Ru(0001) (clean), band of the bend of CH bonded to two C and Ru (mixed with the rock of CH3 bonded to C; the 3rd highest in wavenumber of 4 such; 2 modes per cell) at the reacting site after the step Cu(acac)2 → Cu(acac)* + acac*, 1.0 nm² supercell | r2SCAN+rVV10 (remark: such values missed their lab check in r2SCAN+rVV10; the product may have lower forms) | harmonic vibrational frequency (intensity-weighted average): 917 cm-1
α-cristobalite SiO2(101) with 4.9 single silanols per nm², band of the antisymmetric deformation of CH3 bonded to O (4 modes per cell) at the reacting site after the step O-Hf(OMe)3* + H2O → O-Hf(OH)(OMe)2* + MeOH (earlier: Hf(OMe)4 monomer binds at O-H and loses OMe as MeOH), 1.6 nm² cell | rev-vdW-DF2 (remark: such values missed their lab check in r2SCAN+rVV10; the product may have lower forms) | harmonic vibrational frequency (intensity-weighted average): 1442 cm-1
β-Si₃N₄(0001) with surface densities of 6.0 nm⁻² for NH₂ and 6.0 nm⁻² for NH, band of the symmetric N-H stretch of weakly hydrogen-bonded NH2 bonded to Si (one mode per cell) at the reacting site after the step N-H* + Ru(EtCp)(dmpd) → N-Ru(EtCp)* + Hdmpd (dmpd = 2,4-dimethylpentadienyl), 1.5 nm² supercell | r2SCAN+rVV10 (remark: such values missed their lab check in r2SCAN+rVV10; the product may have lower forms) | harmonic frequency: 3451 cm-1 | harmonic wavenumber after deuteration (H → D): 2498 cm-1
rhombohedral LaAlO3 (R-3c), Mg on Al's site next to interstitial H, charge -2, C1 symmetry, local vibrational mode: the highest of 3 | RPBE at r2SCAN's lattice (remark: may depend on the cell's size and k-points) | harmonic vibrational frequency: 1822 cm-1
monoclinic zirconia (P2₁/c), gallium–nitrogen defect pair (Ga_Zr–N_O), charge +4, at a 3-fold site of O, C1 symmetry, local vibrational mode: the 2nd highest of 3, mainly a stretch of O-N | RPBE at r2SCAN's lattice (remark: its lab check passed, but had no case like this; the structure may be metastable in r2SCAN) | harmonic vibrational frequency: 1276 cm-1
sphalerite zinc selenide, lithium–nitrogen defect pair (Li_Zn–N_Se), charge -1, C3v symmetry, local vibrational mode: the 3rd highest of 3, degenerate | r²SCAN (remark: the cell may be too small) | harmonic vibrational frequency: 326 cm-1 | vibrational wavenumber in the harmonic approximation using a cell with 64 sites and a single k point: 317 cm-1 | harmonic mode frequency ω (defect Li as ⁶Li instead of ⁷Li): 351 cm-1
zinc-blende gallium antimonide (F4̄3m), oxygen substitutional on antimony, charge +1, C3v symmetry, local vibrational mode: the highest of 3, 2-fold degenerate | RPBE at r2SCAN's lattice | vibrational wavenumber in the harmonic approximation using a cell with 64 sites and a single k point: 353 cm-1
hydroxylated hexagonal La2O3(0001), with 10.0 OH per nm², band of the Si-O stretch of O bonded to three La and Si (mixed with the symmetric La-O stretch of O bonded to three La and Si; one mode per cell) at the reacting site after the step O-H* + SiMe3(NMe2) → O-SiMe3* + HNMe2, 1.2 nm² cell | PBEsol (remark: such values missed their lab check in r2SCAN+rVV10; one of several forms of this termination; the product may have lower forms) | harmonic frequency: 918 cm-1
magnesium oxide (Fm3̄m), lithium–nitrogen defect pair (Li_Mg–N_O), charge +3, Cs symmetry, local vibrational mode: the 3rd highest of 3, shared by the defect's Li and N | HSE06 at r2SCAN's lattice (remark: its lab check passed, but had no case like this) | harmonic vibrational frequency: 750 cm-1
amorphous InGaZnO4 with 6.9 OH per nm², band of the Si-O stretch of O bonded to Ga and Si (mixed with the Ga-O stretch of O bonded to Ga and Si; 2 modes per cell) at the reacting site after the step O-H* + O-SiMe2(NMe2)* → (O)2SiMe2* + HNMe2 (earlier: SiMe2(NMe2)2 binds at O-H and loses NMe2 as HNMe2), 1.2 nm² cell | PBEsol (remark: such values missed their lab check in r2SCAN+rVV10; one small patch, and a learned potential made the glass; the product may have lower forms) | harmonic vibrational frequency (intensity-weighted average): 927 cm-1
H₂S/zb-ZnS(110) (one molecule per top-layer Zn, 1/3 dissociated into SH and H), band of the S-H stretch of hydrogen-bonded SH2 bonded to Zn (the lower in wavenumber of 2 such; one mode per cell) at the reacting site after the step S-H* + SiMe3(NMe2) → S-SiMe3* + HNMe2, 1.2 nm² supercell | r2SCAN+rVV10 (remark: the product may have lower forms) | harmonic frequency: 1839 cm-1 | harmonic wavenumber after deuteration (H → D): 1323 cm-1
Mo(110) (clean), band of the antisymmetric deformation of CH3 bonded to Mo and Si (the higher in wavenumber of 2 such; 2 modes per cell) at the reacting site before the step F* + SiMe3* → SiMe3F (earlier: SiMe3F dissociates at its bond to F), 1.1 nm² supercell | PBEsol (remark: such values missed their lab check in r2SCAN+rVV10) | harmonic vibrational frequency (intensity-weighted average): 1403 cm-1
alpha-alumina (R3̄c), carbon–lanthanum defect pair (C_Al–La_Al), charge 0, C1 symmetry, local vibrational mode: the highest of 3 | RPBE at r2SCAN's lattice (remark: its lab check passed, but had no case like this) | harmonic vibrational frequency: 1281 cm-1
hydroxylated monoclinic HfO2(-111), with 2.3 terminal OH and 2.3 bridging OH per nm², band of the skeletal bend at W bonded to five F and two O (mixed with the skeletal bend at Hf bonded to F and six O; one mode per cell) at the reacting site after the step O-H* + WF6 → O-WF5* + HF, 1.3 nm² cell | r2SCAN+rVV10 (remark: such values missed their lab check in r2SCAN+rVV10; other bonds also changed, which the equation doesn't show; the product may have lower forms; less sure, as it couples to atoms that were held) | harmonic frequency: 318 cm-1 | harmonic wavenumber after deuteration (H → D): 317 cm-1
bare Rh(111), band of the symmetric C-H stretch of CH2 bonded to C and Zn (mixed with the antisymmetric C-H stretch of CH3 bonded to C; one mode per cell) at the reacting site after the step ZnEt2 → ZnEt* + Et*, 1.0 nm² cell | r2SCAN+rVV10 (remark: such values missed their lab check in r2SCAN+rVV10; the product may have lower forms) | harmonic frequency: 3014 cm-1 | anharmonic wavenumber estimated from a Morse potential: 2883 cm-1 | harmonic wavenumber after deuteration (H → D): 2190 cm-1
clean (001) surface of Si₀.₅Ge₀.₅, 2×1-reconstructed, band of the Si-H stretch of SiH2 bonded to C and Si (2 modes per cell) at the reacting site after the step SiH3CH3(g) → SiH2CH3* + H* (at the two atoms of one dimer (bare Si and bare Si)), 2.5 nm² supercell | rev-vdW-DF2 (remark: the product may have lower forms) | harmonic vibrational frequency (intensity-weighted average): 2110 cm-1